First-principles data

We ran DFT (PBEsol) on Cr on Ga's site in ZnInGaO4 [R3m] (ordered model, charge +1, 2 unpaired electrons) and found that its minimum principal value of the onsite force-constant tensor Φii of the chromium atom is 14.8 eV/Å², its intermediate principal on-site spring constant k_mid of chromium is 37.1 eV/Å² and its Cr self-force constant along the stiffest principal axis is 37.1 eV/Å².